crystal & symmetry & method & result & experimental value \\
\hline
Ba$_{2}$BeN$_{2}$O$_{2}$Si & C2/m & r²SCAN+rVV10 & density 5.49 g/cm3; energy above the convex hull of competing phases 29 meV atom⁻¹; cohesive energy per atom 5.74 eV per atom & - \\
platinum silicide (PtSi$_{2}$) & Fm$\bar{3}$m & DFT-r2SCAN & density 8.71 g/cm3; energy above the convex hull of competing phases 31 meV atom⁻¹; cohesive energy per atom 5.43 eV per atom; D(E$_{F}$) 0.25 per eV per atom & - \\
defect stannite zinc thiogallate & - & DFT-r2SCAN & density 3.80 g/cm3; energy above the convex hull of competing phases 9 meV atom⁻¹ & ZnGa2S4 (defect chalcopyrite (uncertain)): density = 3.8 g/cm³ \\
Na$_{8}$OS$_{3}$ & I4/mmm & SCAN & density 2.03 g/cm3 & - \\
Br$_{32}$Li$_{8}$SSn$_{11}$ & C2/m & HSEsol & density 4.03 g/cm3 & - \\
BiAsO$_{4}$ (bismuth arsenate) & P2$_{1}$/m & r²SCAN+D4 & density 6.61 g/cm3; energy above the convex hull of competing phases 22 meV atom⁻¹ & BiAsO4 (monoclinic, P21/c): density = 7.14 g/cm³ (298 K) \\
scandium titanium nitride (ScTi$_{4}$N$_{4}$) & P2/c & DFT-r2SCAN & density 4.95 g/cm3; energy above the convex hull of competing phases 17 meV atom⁻¹; cohesive energy per atom 6.50 eV per atom; D(E$_{F}$) 0.40 per eV per atom & - \\
Al$_{2}$Be$_{2}$MnNiO$_{8}$ & P2$_{1}$/c & r²SCAN+U & density 4.38 g/cm3 & - \\
copper manganese tantalum oxide (Cu$_{3}$Mn$_{2}$Ta$_{2}$O$_{12}$) & Pn$\bar{3}$ & r²SCAN+U & density 7.19 g/cm3; energy above the convex hull of competing phases 12 meV atom⁻¹ & - \\
Cr8PaTiSn7As7O48 & C2 & r²SCAN+U & density 6.16 g/cm3; energy above the convex hull of competing phases 41 meV atom⁻¹ & - \\
As$_{23}$BrMoSe$_{23}$Te$_{24}$ & P1 & r²SCAN+rVV10 & density 5.40 g/cm3; energy above the convex hull of competing phases 66 meV atom⁻¹; cohesive energy per atom 2.82 eV per atom; D(E$_{F}$) 0.00 per eV per atom & - \\
CeSiO$_{4}$ (cerium(IV) silicate) & I4$_{1}$/amd & DFT-r2SCAN & density 5.06 g/cm3; energy above the convex hull of competing phases 22 meV atom⁻¹; cohesive energy per atom 6.68 eV per atom & - \\